Task: estimate the HSE06 result for La2CuTiO6 in Pmc21.
Answer: enthalpy of formation -2.90 eV atom⁻¹

Task: estimate the r²SCAN+rVV10 result for MoGe<sub>2</sub>P<sub>6</sub> in P-1.
Answer: ρ<sub>calc</sub> 4.48 g/cc, E<sub>coh</sub> per atom 4.03 eV atom⁻¹ and density of states at the Fermi level 0.04 per eV per atom

Task: estimate the r²SCAN+rVV10 result for hcp gold in P6<sub>3</sub>/mmc (spin polarization neglected).
Answer: ρ<sub>calc</sub> 18.96 g/cc, E<sub>coh</sub> per atom 3.81 eV atom⁻¹ and density of states at the Fermi level 0.279 per eV per atom
Experiment gives Au (Fm-3m) a cohesive energy of 3.82 eV per atom (heat of atomization). Experiment gives Au (native gold, Fm-3m) a density of 19.3 g/cm³.

Q: What does r²SCAN give for Mo4MnFe3Si4 in Pm?
A: The average volume per atom is 13.1 A^3/atom.

Q: What does r²SCAN+rVV10 give for Cu<sub>2</sub>SnO<sub>5</sub> in P2/c?
A: The average volume per atom is 12.1 A^3/atom.

Task: estimate the r²SCAN+rVV10 result for Sb<sub>2</sub>Si<sub>3</sub>S<sub>6</sub> in I-43m.
Answer: enthalpy of formation -0.51 eV atom⁻¹

Task: estimate the r²SCAN+rVV10 result for the gallium(II) selenide (211) surface in I-4.
Answer: surface energy per unit area 0.53 J m⁻²

Task: estimate the r²SCAN result for Na<sub>4</sub>MoSe<sub>5</sub> in P1.
Answer: average volume per atom 26.2 A^3/atom

Task: estimate the r²SCAN+rVV10 result for CBi<sub>2</sub> in Fmmm.
Answer: enthalpy of formation 0.78 eV atom⁻¹

Task: estimate the r²SCAN result for Li<sub>4</sub>NbO<sub>5</sub> in C2/c (remark: the magnetic order is undecided).
Answer: total magnetic moment per atom 0.10 Bohr magnetons per atom

Q: What does r²SCAN give for BaMnSbSe<sub>4</sub> in Pccm?
A: The maximum on-site magnetic moment is 4.26 μ_B, the magnetic polarization J is 0.00 T and the energy gain of the FM state over the most stable alternative spin configuration is -13 meV per magnetic atom.

Task: estimate the LDA result for ordered In<sub>0.5</sub>Ga<sub>0.5</sub>Te in I4/mcm.
Answer: enthalpy of formation -0.25 eV atom⁻¹

Task: estimate the r²SCAN result for Zr<sub>5</sub>GaBi in P2<sub>1</sub>/m.
Answer: enthalpy of formation -0.40 eV atom⁻¹

Q: What does r²SCAN give for Ba<sub>2</sub>CuCoN<sub>2</sub> in P2/c?
A: The maximum on-site magnetic moment is 1.45 μ_B, the magnetic polarization J is 0.00 T and the energy gain of the FM state over the most stable alternative spin configuration is -215 meV per magnetic atom.

Q: What does r²SCAN give for Zr<sub>2</sub>Cr<sub>3</sub>Si<sub>5</sub> in P-4m2?
A: The average volume per atom is 15.1 A^3/atom.

Task: estimate the r²SCAN result for Sr<sub>2</sub>CoN<sub>2</sub> in I4/mmm.
Answer: calculated bandgap 0.70 eV